According to Stillinger-Weber (force field), Cd2 S3 Zn1 (P6₃mc) has a V/N of 23.0 A^3/atom.
According to LDA, Sb1 Sc5 Te4 (I4/m) has an electronic density of states near the Fermi level (within about 0.4 eV) of 0.727 states/eV per atom.
According to r²SCAN, Au3 In2 Sb1 (C2/m) (remark: doubtful) has an electronic density of states near the Fermi level (within about 0.4 eV) of 0.367 states/eV per atom.
According to PET-OMat-S (machine-learned potential), Co1 Hf6 In2 (P-62m) has a V/N of 20.9 A^3/atom.
According to r²SCAN, Au1 Cu1 Zn2(100) (Pmmn) (4.4 Å film) (remark: doubtful) has an electronic density of states near the Fermi level (within about 0.2 eV) of 0.297 states/eV per atom.
At the r2SCAN+SOC level, a Te_Y⁰ center (11-fold site) in Al1 Te2 Y6 (P-62m) (27-atom cell) shows an electronic density of states near the Fermi level (within about 0.4 eV) of 0.935 states/eV per atom.
According to HSE06, S1 Se1 Tl4 (C2/m) has an electronic density of states near the Fermi level (within about 0.2 eV) of 0.026 states/eV per atom.
According to WC, an Ag_Cu center in Au1 Cu2 Zn1 (Pmmm) (1 in 16) has an electronic density of states near the Fermi level (within about 0.4 eV) of 0.288 states/eV per atom.